r2SCAN+rVV10 run on TlCe2O2 (I4/mmm) finished: formation energy = -2.61 eV per atom
r2SCAN run on lithium scandium oxide LiSc3O4 (Pm-3m, no. 221) finished: formation energy = -3.22 eV per atom
r2SCAN run on Pd-Cu compound Pd2Cu (Immm, no. 71) finished: formation energy = -0.06 eV per atom
r2SCAN run on HfIr (P21/m) finished: formation energy = -1.00 eV per atom; vs experiment: HfIr (phase not stated): formation enthalpy = -196.1 kJ/mol, or -1.016 eV/atom (crystal structure not reported)
PBE0 run on zirconium pyrophosphate (ZrP2O7) (Pnnm, no. 58) finished: formation energy = -2.79 eV per atom
r2SCANh run on Bi16Mg7PdO48 (Fmmm) finished: formation energy = -1.27 eV per atom
r2SCAN run on Pr-Ni compound Pr5Ni19 (R-3m, no. 166) finished: formation energy = -0.23 eV per atom
r2SCAN run on Mn-Al compound MnAl3 (I4/mmm, no. 139) finished: formation energy = -0.22 eV per atom; vs experiment: MnAl3 (phase not stated): formation enthalpy = -15.3 kcal/mol, or -0.166 eV/atom (298 K)
r2SCAN run on Pb5HfTi4O15 (Cm) finished: formation energy = -2.58 eV per atom
r2SCAN+rVV10 run on La6MoO12 (R-3) finished: formation energy = -3.48 eV per atom
r2SCAN run on Ni-Cu-In compound Ni2CuIn (Fm-3m, no. 225) finished: formation energy = -0.04 eV per atom
r2SCAN+rVV10 run on CuC3N7H4 (P-1, no. 2) finished: formation energy = 0.24 eV per atom
r2SCAN run on AgPS (Pnma, no. 62) finished: formation energy = -0.16 eV per atom
HSE06 run on Y3Cu4W8SbO32 (C2) finished: formation energy = -2.14 eV per atom
r2SCAN run on 1T-manganese diselenide finished: formation energy = -0.68 eV per atom; vs experiment: MnSe2 (Pa-3): formation enthalpy = -180.5 kJ/mol (single crystal, 298.15 K, recalculated from 630-760 K with estimated heat capacity, emf)
r2SCAN run on mercury indium oxide HgIn2O4 (Fd-3m, no. 227) finished: formation energy = -1.42 eV per atom
r2SCAN run on scandium indium telluride ScInTe2 (R-3m, no. 166) finished: formation energy = -1.00 eV per atom
r2SCAN run on InCr4S8 (F-43m) finished: formation energy = -0.93 eV per atom
r2SCAN run on Th2FeAl4Ge2 (I4/mmm) finished: formation energy = -0.51 eV per atom
r2SCAN+rVV10 run on yttrium copper telluride YCuTe2 (P2/m, no. 10) finished: formation energy = -1.05 eV per atom
r2SCAN+rVV10 run on Cs2SiAs2 (Ibam, no. 72) finished: formation energy = -0.62 eV per atom
r2SCAN run on MnLi2SiS4 (I-4, no. 82) finished: formation energy = -1.20 eV per atom
r2SCAN run on lanthanum palladium oxide La2Pd2O5 (P42/m, no. 84) finished: formation energy = -2.41 eV per atom
r2SCAN run on Zr5Sb3O (P63/mcm, no. 193) finished: formation energy = -1.22 eV per atom